Calculated properties

Ti3Pd5 (P4/mmm), +1.2% uniaxial strain along [100] by SOGGA → density of electronic states g(E) within roughly 0.2 eV on either side of the Fermi level 0.663 states/eV per atom, E<sub>strained</sub> − E<sub>unstrained</sub> 0.302 meV per atom, uniaxial normal stress (compression negative) 0.465 GPa
TaCo<sub>6</sub>Ti<sub>5</sub> (Cmmm) by PBEsol → lowest optical phonon frequency at Γ (imaginary shown as negative) 98.21 cm⁻¹